Crystal; Space group; Method; Result
Zr4C3N; #221; r2SCAN; "total e–ph coupling constant 0.37; relative contribution of the three lowest phonon branches to λ 16 %; superconducting transition temperature 0.41 K; anisotropic superconducting transition temperature 0.40 K; Tc (McMillan) 0.49 K; critical temperature T_c estimated with the Allen–Dynes equation 0.50 K"
SnGaRh4Mg2; #123; PBEsol+SOC; "total e–ph coupling constant 0.06; relative contribution of the three lowest phonon branches to λ 23 %; superconducting transition temperature 0.00 K; anisotropic superconducting transition temperature 0.00 K; phonon-enhanced Sommerfeld coefficient 4.3 mJ/(K² mol of formula units); N_↑(E_F) + N_↓(E_F) 0.21 per eV per atom"
ZnPd2; #62; r2SCAN; "total e–ph coupling constant 0.12; relative contribution of the three lowest phonon branches to λ 20 %; superconducting transition temperature 0.00 K; anisotropic superconducting transition temperature 0.00 K; phonon-enhanced Sommerfeld coefficient 1.8 mJ/(K² mol of formula units); N_↑(E_F) + N_↓(E_F) 0.23 per eV per atom"
Ni2Zn11; I-43m; r2SCAN; "total e–ph coupling constant 0.14; relative contribution of the three lowest phonon branches to λ 20 %; superconducting transition temperature 0.00 K; anisotropic superconducting transition temperature 0.00 K; phonon-enhanced Sommerfeld coefficient 3.2 mJ/(K² mol of formula units); N_↑(E_F) + N_↓(E_F) 0.09 per eV per atom"
Ga3PtCa4; #25; PBEsol+SOC; "total e–ph coupling constant 0.40; relative contribution of the three lowest phonon branches to λ 34 %; superconducting transition temperature 0.18 K; anisotropic superconducting transition temperature 0.46 K; Tc (McMillan) 0.22 K; critical temperature T_c estimated with the Allen–Dynes equation 0.23 K"
InNiTh; #189; r2SCAN; "total e–ph coupling constant 0.42; relative contribution of the three lowest phonon branches to λ 32 %; superconducting transition temperature 0.24 K; anisotropic superconducting transition temperature 0.40 K; Tc (McMillan) 0.28 K; critical temperature T_c estimated with the Allen–Dynes equation 0.28 K"
antiperovskite InLa3N; -; r2SCAN; "total e–ph coupling constant 0.33; relative contribution of the three lowest phonon branches to λ 15 %; superconducting transition temperature 0.00 K; anisotropic superconducting transition temperature 0.00 K; phonon-enhanced Sommerfeld coefficient 6.9 mJ/(K² mol of formula units); N_↑(E_F) + N_↓(E_F) 0.44 per eV per atom"
Hf2Nb2Zn; I4/mmm; PBEsol+SOC; "total e–ph coupling constant 0.81; relative contribution of the three lowest phonon branches to λ 31 %; superconducting transition temperature 5.9 K; anisotropic superconducting transition temperature 6.4 K; Tc (McMillan) 6.2 K; critical temperature T_c estimated with the Allen–Dynes equation 6.5 K"
GaTa2C MAX phase; -; PBEsol+SOC; "total e–ph coupling constant 0.41; relative contribution of the three lowest phonon branches to λ 19 %; superconducting transition temperature 0.46 K; anisotropic superconducting transition temperature 0.50 K; Tc (McMillan) 0.52 K; critical temperature T_c estimated with the Allen–Dynes equation 0.53 K"
Al5Si; #65; r2SCAN; "total e–ph coupling constant 0.63; relative contribution of the three lowest phonon branches to λ 26 %; superconducting transition temperature 4.3 K; anisotropic superconducting transition temperature 4.7 K; Tc (McMillan) 4.8 K; critical temperature T_c estimated with the Allen–Dynes equation 4.9 K"
SnPdHo; #62; r2SCAN; "total e–ph coupling constant 0.45; relative contribution of the three lowest phonon branches to λ 19 %; superconducting T_c without 4f moments 0.39 K; anisotropic superconducting T_c neglecting 4f magnetic moments 0.43 K; superconducting transition temperature from the McMillan equation without 4f moments 0.44 K; Allen–Dynes T_c neglecting 4f magnetic moments 0.45 K"
molybdenum nickel boride; #71; r2SCAN; "total e–ph coupling constant 0.25; relative contribution of the three lowest phonon branches to λ 31 %; superconducting transition temperature 0.00 K; anisotropic superconducting transition temperature 0.00 K; phonon-enhanced Sommerfeld coefficient 4.8 mJ/(K² mol of formula units); N_↑(E_F) + N_↓(E_F) 0.32 per eV per atom"